Simulation summary

DD-RSH-CAM run on α-AlF3 [R-3c], Sn on Al's site (remark: this method missed its lab check) finished: highest thermodynamically stable charge state = 1 e, lowest stable charge state = -1 e
r2SCAN with HSE06 band edges run on zinc-blende ZnSe [F4̄3m, cubic], Wᵢ defect (remark: a lower state may be missing; a further charge may be stable) finished: highest thermodynamically stable charge state = 3 e, lowest stable charge state = 0.00 e
r2SCAN+rVV10 with HSE06 band edges run on 2H-MoS2 [P63/mmc], Ag on Mo's site (remark: a further charge may be stable; a charge may not be stable) finished: highest thermodynamically stable charge state = 1 e
r2SCAN+rVV10 with HSE06 band edges run on α-GeSe [Pnma], P on Ge's site (remark: this method missed its lab check) finished: highest thermodynamically stable charge state = 1 e, lowest stable charge state = -1 e
DD-RSH-CAM run on Pb2ZrTiO6 [R3m], interstitial Ni (remark: a lower state may be missing; a further charge may be stable; this method missed its lab check) finished: highest thermodynamically stable charge state = 4 e, lowest stable charge state = 0.00 e
r2SCAN with HSE06 band edges run on FeSi-type RuSi [P2₁3, cubic], Fᵢ defect (remark: a lower state may be missing; this method missed its lab check) finished: highest thermodynamically stable charge state = 1 e, lowest stable charge state = 0.00 e
r2SCAN with HSE06 band edges run on α-Si₃N₄ [P31c, trigonal], Ga_{Si} defect, on the 6c site with 4 N neighbours at a mean 1.73 Å (remark: a further charge may be stable; this method missed its lab check) finished: highest thermodynamically stable charge state = 0.00 e, lowest stable charge state = -1 e
DD-RSH-CAM run on tetragonal TiPbO₃ [P4mm, tetragonal], Asᵢ defect (remark: a lower state may be missing; this method missed its lab check) finished: highest thermodynamically stable charge state = 5 e, lowest stable charge state = -1 e
DD-RSH-CAM run on zinc-blende GaAs [F-43m], interstitial N (remark: a lower state may be missing; this method missed its lab check) finished: highest thermodynamically stable charge state = 1 e, lowest stable charge state = -1 e
HSE run on alpha-Ga₂O₃, Ge_{Ga} defect (remark: this method missed its lab check) finished: highest thermodynamically stable charge state = 1 e, lowest stable charge state = 0.00 e
r2SCAN with HSE06 band edges run on zinc-blende CdS, H_{S} defect (remark: this method missed its lab check) finished: highest thermodynamically stable charge state = 1 e, lowest stable charge state = 0.00 e
HSE run on 2H-MoTe₂, Alᵢ defect (remark: a lower state may be missing; a further charge may be stable; this method missed its lab check) finished: highest thermodynamically stable charge state = 2 e, lowest stable charge state = 0.00 e
r2SCAN+rVV10 with HSE06 band edges run on alpha-SnO [P4/nmm, tetragonal], Cl_{O} defect (remark: a further charge may be stable; this method missed its lab check) finished: highest thermodynamically stable charge state = 1 e, lowest stable charge state = 0.00 e
HSE run on cubic InP [F4̄3m, cubic], C_{P} defect (remark: not checked against measurements) finished: highest thermodynamically stable charge state = 0.00 e, lowest stable charge state = -1 e
r2SCAN with HSE06 band edges run on CuAu-ordered AlGaAs₂ [P4̄m2, tetragonal], Ag_{Al} defect, an ordered alloy (remark: a further charge may be stable) finished: highest thermodynamically stable charge state = 0.00 e, lowest stable charge state = -2 e
DD-RSH-CAM run on 4H-SiC, Fᵢ defect (remark: a lower state may be missing; this method missed its lab check) finished: highest thermodynamically stable charge state = 1 e, lowest stable charge state = -1 e
DD-RSH-CAM run on cubic TiSrO₃ [Pm3̄m, cubic], Sb_{Ti} defect (remark: this method missed its lab check) finished: highest thermodynamically stable charge state = 1 e, lowest stable charge state = 0.00 e
HSE run on polar orthorhombic ZrO₂, In_{Zr} defect (remark: not checked against measurements) finished: highest thermodynamically stable charge state = 1 e, lowest stable charge state = -1 e
DD-RSH-CAM run on GeAsSe [Pnna, orthorhombic], Oᵢ defect (remark: a lower state may be missing; a further charge may be stable; this method missed its lab check) finished: highest thermodynamically stable charge state = 0.00 e, lowest stable charge state = -2 e
HSE run on beta-MoSi2 [P6222], As on Si's site (remark: a further charge may be stable; this method missed its lab check) finished: highest thermodynamically stable charge state = 1 e, lowest stable charge state = 0.00 e
HSE run on rhombohedral Sb2Te3 [R-3m], Cu on Sb's site (remark: a further charge may be stable; this method missed its lab check) finished: highest thermodynamically stable charge state = 0.00 e, lowest stable charge state = -2 e
DD-RSH-CAM run on B₄C [Cm, monoclinic], Si_{C} defect, on the 2a site with 6 B neighbours at a mean 1.74 Å (remark: a charge may not be stable; a further charge may be stable) finished: highest thermodynamically stable charge state = 0.00 e, lowest stable charge state = -2 e
r2SCAN+rVV10 with HSE06 band edges run on 2H-WS₂ [P6₃/mmc, hexagonal], Kᵢ defect (remark: a lower state may be missing) finished: highest thermodynamically stable charge state = 1 e, lowest stable charge state = 0.00 e
HSE run on single F adatom on a suspended Sb monolayer with the buckled hexagonal structure finished: q_max (stable charge states) = 1 e, most negative stable charge state = -1 e